Simulation summary

Formula & Space group & Case & Method & Remark & Formation energy [eV] \\
\hline
B$_2$PAs & P$\bar{4}$m2 & neutral native P interstitial, 32-atom cell, μ$_i$ = μ$_i$(pure element) & SevenNet-l3i5 (machine-learned potential) & - & 3.54 \\
WSeTe & Cm & neutral Cu interstitial, 24-atom cell, from the pure elements & DFT-LDA & doubtful: it includes the strain energy of another functional's geometry & 1.31 \\
AgCaAs & P31m & neutral Ca vacancy, 27-atom cell, μ$_i$ = μ$_i$(pure element) & GGA-PBE & - & 3.51 \\
Al$_3$GaPAs$_3$ & R3m & neutral antisite Al on the As sublattice (next to 3 Al and 1 Ga), 32-atom cell, μ$_i$ = μ$_i$(pure element) & DFT-LDA & doubtful: it includes the strain energy of another functional's geometry & 2.88 \\
In2GaAlN4 & P3m1 & neutral Ga vacancy, 32-atom cell, from the pure elements & GGA-PBEsol & doubtful: it includes the strain energy of another functional's geometry & 6.99 \\
InS & C2/m & neutral antisite S on the In sublattice, 36-atom supercell at +1% equibiaxial strain parallel to (001), In-rich growth conditions & PBE+D3(BJ) & - & 3.60 \\
Rb2S & Pnma & neutral S vacancy, 24-atom cell, S-rich & GGA-PBEsol & - & 3.82 \\
MnFePd6 & Fm-3m & neutral Pd-on-Mn antisite, 32-atom cell, from the pure elements & PET-OMat-S (machine-learned potential) & - & 1.04 \\
SnPtSSe3 & P3m1 & neutral S interstitial, 24-atom cell, from the pure elements & PBE+D3(BJ) & - & 1.51 \\
wurtzite AlP & P6$_3$mc & neutral interstitial F atom, supercell of 36 atoms, under aluminum-rich conditions & DFT-LDA & doubtful: it includes the strain energy of another functional's geometry & -2.35 \\
Ba2CaWO6 & I4/m & neutral Ba vacancy, 40-atom cell, from the pure elements & GGA-PBE & doubtful: it includes the strain energy of another functional's geometry & 8.22 \\
ZnSiO$_3$ & C2/m & neutral O vacancy (2-fold site), 30-atom cell, μ$_i$ = μ$_i$(pure element) & r2SCAN+rVV10 & doubtful: it includes the strain energy of another functional's geometry & 6.40 \\
NiLaBN & P4/nmm & neutral La vacancy, 32-atom cell, μ$_i$ = μ$_i$(pure element) & GGA-PBE & - & 3.69 \\
GeSb$_2$Te$_4$ & R$\bar{3}$m & neutral Sb vacancy, 28-atom cell, μ$_i$ = μ$_i$(pure element) & GGA-PBE & - & 0.60 \\
PtS$_2$ & - & neutral S vacancy in a sheet, biaxially strained in plane by +2%, supercell of 36 atoms, sulfur-rich & SevenNet-0 (machine-learned potential) & - & 0.29 \\
litharge (PbO) & - & neutral Pb vacancy, supercell of 32 atoms, under oxygen-rich conditions & MACE-MPA-0 (machine-learned potential) & doubtful: it includes the strain energy of another functional's geometry & 0.22 \\
SnSi2Ge3 & Cm & neutral Sn interstitial, 36-atom cell, from the pure elements & r²SCAN & doubtful & 3.93 \\
NiPtSi$_2$ & Pmc2$_1$ & neutral antisite Si on the Ni sublattice, 32-atom cell, μ$_i$ = μ$_i$(pure element) & GGA-PBEsol & - & 3.05 \\
A15 Mo$_3$Si & - & neutral Si vacancy, supercell of 32 atoms, under silicon-rich conditions & GGA-PBE & - & 3.44 \\
GeSi11 & Pmm2 & neutral Si vacancy (site 3 of 7), 24-atom cell, Si-rich & DFT-LDA & doubtful: it includes the strain energy of another functional's geometry & 3.86 \\
SiGe7 & P-42m & neutral Si vacancy, under -1.5% of biaxial strain in the (001) plane, 32-atom cell, Ge-rich & GGA-PBE & - & 2.33 \\
beta-Si$_3$N$_4$ & P6$_3$/m & neutral native Si interstitial, supercell of 28 atoms, under nitrogen-rich conditions & GGA-PBEsol & - & 8.89 \\
Cd$_2$SeTe & R3m & neutral Te vacancy (site 2 of 2), 32-atom cell, μ$_i$ = μ$_i$(pure element) & MACE-MPA-0+D3(BJ) (machine-learned potential) & - & 2.30 \\
AlSc$_3$N$_4$ & R$\bar{3}$m & neutral N vacancy (next to 6 Sc), 32-atom cell, μ$_i$ = μ$_i$(pure element) & GGA-PBEsol & - & 3.84 \\
rutile GeO$_2$ & - & neutral interstitial Li atom, supercell of 24 atoms, under germanium-rich conditions & GGA-PBE & - & 0.12 \\
HfSiC$_2$ & P3m1 & neutral antisite Si on the C sublattice (next to 1 Hf and 3 Si), 32-atom cell, μ$_i$ = μ$_i$(pure element) & GGA-PBE & - & 1.35 \\
Sn$_3$HfO$_8$ & P2/m & neutral interstitial Li atom, 24-atom cell, μ$_i$ = μ$_i$(pure element) & MS2 & doubtful: it includes the strain energy of another functional's geometry & -0.86 \\
Mg$_2$GeHfO$_6$ & R3 & neutral Ge vacancy, 40-atom cell, μ$_i$ = μ$_i$(pure element) & r2SCAN+rVV10 & doubtful: it includes the strain energy of another functional's geometry & 11.22 \\
NaZnAs & P4/nmm & neutral Zn interstitial, 24-atom cell, from the pure elements & revPBE+D3(BJ) & doubtful: it includes the strain energy of another functional's geometry & 1.89 \\
RhPt2 & P-3m1 & neutral Rh vacancy, under +1.5% of biaxial strain in the (0001) plane ({111} on the underlying cubic axes), 27-atom cell, Rh-rich & PET-MAD-S 1.6 (machine-learned potential) & - & 1.45 \\
HfTi3Si8 & C222 & neutral Ti vacancy (site 1 of 2), 24-atom cell, from the pure elements & DFT-LDA & - & 4.12 \\
In$_2$CS & R3m & neutral C vacancy, 28-atom cell, μ$_i$ = μ$_i$(pure element) & MACE-MPA-0 (machine-learned potential) & - & -1.91 \\